ErIr2In (space group Fm-3m) by DFT (r2SCAN) → Er d-orbital contribution to N(E_F) 0.07 per eV per Er atom